Mg2Ga [P31c], Si substituting for Ga (9-fold site), 1 in 18 by r²SCAN (remark: doubtful: the cells may differ in a second way, such as a distortion that only some of them made, so their differences needn't come from the stated change) → density of states within about 0.4 eV of the Fermi energy 0.303 states/eV per atom
rhombohedral calcium tin bismuth oxide (Ca2SnBiO6) [R3], neutral bismuth-on-calcium antisite defect (BiCa) (site 2 of 2), 30-atom host supercell by r²SCAN → density of states within about 0.4 eV of the Fermi energy 0.094 states/eV per atom
inverse Heusler Fe2CoGe, aluminum replacing germanium (AlGe), 1 in every 8 substituted by r²SCAN → density of states within about 0.4 eV of the Fermi energy 0.647 states/eV per atom, spin polarization around the Fermi energy -37.38 %, net magnetic moment of the simulation cell (spin only) 47.03 Bohr magnetons, maximum atom-resolved spin moment 2.863 Bohr magnetons
monoclinic copper zirconium telluride (Cu2ZrTe3) [C2/m], bismuth replacing tellurium (BiTe) (next to 2 Cu and 2 Zr), 1 in every 12 substituted by r2SCAN+SOC → density of states within about 0.4 eV of the Fermi energy 0.217 states/eV per atom
cubic MoRh7 intermetallic [Fm-3m] by N12 → density of states within about 0.4 eV of the Fermi energy 1.221 states/eV per atom
orthorhombic Ba3Ge2Si2 [Immm] by r2SCAN+SOC → density of states within about 0.4 eV of the Fermi energy 0.519 states/eV per atom
tetragonal CrCo2Ni9 intermetallic [P4/mmm] by GGA-PBEsol → density of states within about 0.4 eV of the Fermi energy 1.421 states/eV per atom, spin polarization around the Fermi energy -35.85 %, maximum atom-resolved spin moment 1.784 Bohr magnetons
rhombohedral hafnium zirconium vanadium nitride (Hf3Zr2V3N8) [R3m], oxygen replacing nitrogen (O_{N}) (site 5 of 8), 12.5% O doping by LDA → density of states within about 0.4 eV of the Fermi energy 0.516 states/eV per atom, spin polarization around the Fermi energy 0.44 %, net magnetic moment of the simulation cell (spin only) 0.418 Bohr magnetons, maximum atom-resolved spin moment 0.448 Bohr magnetons
tetragonal ScTiAl6 intermetallic [P4/mmm], neutral titanium-site vacancy (VTi), 64-atom host supercell by HSE06 → density of states within about 0.4 eV of the Fermi energy 0.294 states/eV per atom
Ba2Au2SnAs [P-6m2] by WC (remark: doubtful) → density of states within about 0.4 eV of the Fermi energy 0.446 states/eV per atom
D022 VAl3, lead replacing aluminum (Pb_{Al}) (site 1 of 2), 1 in every 27 substituted by r2SCAN+SOC → density of states within about 0.4 eV of the Fermi energy 0.243 states/eV per atom
rhombohedral zirconium phosphide (ZrP) [R3m], antimony replacing phosphorus (SbP) (site 2 of 2), 1 in every 14 substituted by r2SCAN+SOC → density of states within about 0.4 eV of the Fermi energy 0.317 states/eV per atom